First-principles data

Task: estimate the r2SCAN + Landauer transport result for the hcp Ru(0001) / one sheet of h-BN / hcp Ru(0001) junction (listed from the bottom up, matched at 13:16:13 surface cells, strained by up to 1.4%, each crystal's close-packed rows turned from the last one's by 14° then 14°, taking the sheet's zigzag rows) (remark: this method missed its lab check on sharp joins of pure metals; an idealized interface; a layer is distorted or partly rebuilt).
Answer: resistance-area product 3.08 fΩ m², mean electron reflection probability 83.8 % and Landauer conductance divided by cross-sectional area 0.2718 ×10¹⁵ S/m²

Q: What does HSE06 ΔSCF on r2SCAN+rVV10 geometries give for a surface Ga atom (bonded to 4 O; 1.6 Å below the adsorbate-free surface's top heavy atom) beside the adsorbed product of the step O-ZnEt* + H2O → O-Zn(OH)* + C2H6 (earlier: ZnEt2 binds at O-H and loses Et as C2H6) on a-InGaZnO₄ (6.9 OH/nm²) (adsorbed at an areal density of 0.86/nm²) (remark: its lab check passed, but had no case like this; one small patch, and a learned potential made the glass; the surface is metastable, as it has a lower form; its calibration, in a metal, may not carry over; the product may have lower forms)?
A: The Ga 2p3/2 core-electron binding energy (CEBE) from the adsorbate-free substrate's vacuum level on a scale anchored to one measured line is 1122.39 eV.

Task: estimate the PBEsol ΔSCF on r2SCAN+rVV10 geometries result for a B atom (bonded to 3 Cl, and to O of the surface) of intact adsorbed BCl3 on bare, unpassivated (0001) surface of the α polymorph of Al₂O₃ (adsorbed at an areal density of 0.73/nm²) (remark: its lab check passed, but had no case like this; at best metastable, as a reacted form is lower; a bond of the surface opens).
Answer: B 1s core-electron binding energy (CEBE) from the adsorbate-free substrate's vacuum level on a scale anchored to one measured line 199.17 eV

Q: What does PBE0-D3(BJ) give for gaseous HCHO?
A: The magnitude of the electric dipole moment, μ is 2.36 D, the highest occupied molecular orbital energy is -7.85 eV, the computed HOMO-LUMO gap (E_LUMO − E_HOMO) is 6.47 eV, the zero-point correction is 70.1 kJ/mol and the standard molar entropy S°_m(298 K) is 219 J/(mol K).

Task: estimate the rev-vdW-DF2 result for CHCCH adsorbed on Rh(111).
Answer: shortest C-Rh distance (adsorbate C, surface Rh) 2.03 angstrom, d_C–H of the adsorbed species 1.09 angstrom and C–C bond length in the adsorbate 1.38 angstrom

Q: What does r2SCAN give for a Si₂Ge≡Si• centre near the HfO₂/SiO₂/Si₀.₇₅Ge₀.₂₅(001) interface, Si₀.₇₅Ge₀.₂₅ pseudomorphically strained to Si (0.4 Å into the Si0.75Ge0.25 from interface 1, the upper (001) face of Si0.75Ge0.25 against SiO2, total charge 0, reaction: Si• + H2 → Si-H + H) (remark: one path at one site in one model; the released atom ends up bonded, not free; a higher saddle may be missing; the same calculation in HSE06 missed its lab check)?
A: The energy barrier from the initial state to the transition state is 1.40 eV.

Task: estimate the RPBE//rev-vdW-DF2 result for cyclo[CH(SiI₂)CHCHCHCH]* → cyclo[CH(SiI)CHCHCHCH]* + I* on the Si-terminated (111) surface of NiSi₂.
Answer: barrier height from the adsorbed reactant to the transition state 0.57 eV

Q: What does harmonic transition-state theory on RPBE//rev-vdW-DF2 give for BH₂Cl(a) → BH₂(a) + Cl(a) on the Ni(111) facet?
A: The log₁₀ of the forward rate constant kf (s⁻¹) at 200 °C is 9.7, the log₁₀ of the forward rate constant kf (s⁻¹) at 300 °C is 10.3, the log₁₀ of the forward rate constant kf (s⁻¹) at 400 °C is 10.7, the common logarithm of the rate constant of the back reaction in s⁻¹ per site, at 300 °C and unit coverages is 7.5 and the log10 of the reactive sticking probability at 300 °C is 0.0.